{"compound": "Ni2Bi2S5", "space_group": "P-3", "method": "r²SCAN+rVV10", "mean atomic volume [Å³/atom]": 21.6}